According to optB88-vdW//rev-vdW-DF2, Pt(acac) adsorbed on Si-terminated PtSi(011) (axes b < a < c) (acac: acetylacetonate) (remark: the same calculation in rev-vdW-DF2 missed its lab check) has a ΔEf [Pt(s), CH₄(g), H₂O(g), H₂(g) reference] of 3.27 eV.
At the r²SCAN level, an interstitial H2 molecule in amorphous In-Ga-Zn oxide (In:Ga:Zn = 1:1:2) (mean over sites beside voids, Fermi level at the conduction band minimum, against H2 gas) (remark: a learned potential made the glass; not checked against measurements) shows an energy of formation at charge 0 with H₂ remaining intact of 0.11 eV.
At the r2SCAN+rVV10//rev-vdW-DF2 level, AlH3F adsorbed on Al/Ir-terminated IrAl(110) (remark: the same calculation in rev-vdW-DF2 missed its lab check) shows a formation energy, ΔE_form, using solid Al, HF gas and H₂ gas as references of -4.68 eV.
At the DD-PBE0 level, a-In-Zn-O (In:Zn = 1:3) containing an O_i defect (at a site where it rests at charge 0 as a peroxide ion, with O bonded to Zn at 2.06 Å, Zn at 2.06 Å, In at 2.40 Å, and O bonded to Zn at 1.96 Å, Zn at 2.16 Å, Zn at 2.24 Å, Fermi level at the conduction band minimum, against ½O2) (remark: a learned potential made the glass; not checked against measurements, and a related check on crystals missed; a single hole may be bound too weakly; one site in one model; a lower form of another sort isn't counted) shows an E_f (q = -1) of 0.78 eV.
According to RPBE//rev-vdW-DF2, SiF(CH3)2 adsorbed on Pt(111) (remark: the same calculation in rev-vdW-DF2 missed its lab check) has a formation energy w.r.t. CH₄(g) + SiH₄(g) + HF(g) + H₂(g) of -1.19 eV.
According to HSE06, a substitutional nitrogen impurity (N_O) in amorphous In-Ga-Zn-O of composition In:Ga:Zn = 1:3:2 (EF = EC, μ = ½E(N₂) and ½E(O₂), site with original d(O–Ga) = 1.84 Å, d(O–Zn) = 1.88 Å, d(O–In) = 2.22 Å) (remark: a learned potential made the glass; not checked against measurements, and a related check on crystals missed; one site in one model) has an E_f (q = +1) of 6.22 eV and an E_f (q = -1) of 3.10 eV.
According to HSE06, oxygen vacancy in amorphous In–Zn–O (In:Zn = 2:1) (mean of 3 O sites, each with 1 In + 3 Zn nearest neighbours, EF = CBM, against ½O₂) (remark: a learned potential made the glass; not checked against measurements) has an E_f (q = +2) of 2.21 eV.
According to r2SCAN+rVV10//rev-vdW-DF2, CF adsorbed on Rh(211) (remark: the same calculation in rev-vdW-DF2 missed its lab check; the slab's lower magnetic state isn't used) has a formation energy (gas-phase references: CH₄, HF, H₂) of 1.17 eV.